## HfO<sub>2</sub>(-111) (monoclinic, hydroxylated, 2.3 terminal OH nm⁻² + 2.3 bridging OH nm⁻²), surface O atom (bonded to 2 H and Hf; donating an H bond to O; 0.1 Å above the adsorbate-free surface's top heavy atom) beside intact adsorbed AlEt3, areal coverage of 0.76 per square nanometer
PBEsol ΔSCF on r2SCAN+rVV10 geometries results
remark: its lab check passed, but had no case like this; a bond of the surface opens
core-level O 1s binding energy (from the vacuum level of the adsorbate-free surface, calibrated to one measured line): 538.48 eV
core-level O 1s binding-energy shift (relative to the substrate's own line): 3.13 eV

## gaseous PH2I, name: iodophosphine
ωB97X-D3(BJ) results
P-H distance (center to ligand): 1.414 Å
P-I distance: 2.425 Å
H-P-H angle: 93 degrees
H-P-I angle: 96 degrees